| crystal | symmetry | theory | ⁴A2→⁴T2 transition energy of Cr³⁺ [eV] | energy of the ⁴T1(F) ligand-field band of trivalent chromium [eV] |
|---|---|---|---|---|
| Bi3In5O12 | Ia-3d, #230 | NEVPT2 | 2.108 | 3.13 |